PBEsol run on rhombohedral B1 In1 P1 Sb1 (No. 160), under an applied pressure of 1.5 GPa finished: theoretical lowest direct bandgap = 0.682 eV
PBE run on monoclinic ordered Sc0.8Ga0.2N (No. 12) finished: D_calc = 4.747 g cm⁻³, nearest-neighbor distance averaged over all atoms = 2.217 Å, unit-cell parameter a = 10.45 Å, lattice parameter b = 3.162 Å, c lattice constant = 7.726 Å, cell angle beta (conventional cell) = 118.8 degrees
HSE06@PBE run on tetragonal ordered RbCl0.5Br0.5 (No. 123), under biaxial strain of +1.5% in the (001) plane finished: theoretical E_g = 5.14 eV
PBEsol run on trigonal Lu1 O3 Sc1 (No. 156), under biaxial strain of +2.4% in the (0001) plane finished: average volume per atom = 11.8 Å³ per atom
r2SCAN run on rock-salt LaSb (Fm-3m), +1% biaxial strain in the (001) plane (remark: without LO-TO splitting) finished: highest phonon wavenumber at q = 0 (without LO–TO splitting) = 121 1/cm
SevenNet-0 (machine-learned potential) run on Zn2Hg2SeSTe2 (Pmm2) finished: bulk modulus K = 44 GPa
PBE run on monoclinic Co2 Rh1 Ru1 (No. 8), under biaxial strain of +2% in the (010) plane finished: electronic density of states near the Fermi level (within about 0.2 eV) = 1.349 states/eV per atom, mean Fermi speed = 2.672 10⁵ m/s, spin polarization P close to the Fermi level = -3.03 %, largest single-site spin moment (m_max) = 1.515 μ_B, mean in-plane stress σ_∥ (positive = tensile) = 7.808 GPa
PBEsol+D3 run on rhombohedral C1 O3 Sr1 (No. 167), cell parameters taken from CaCO3 finished: theoretical E_g = 5.06 eV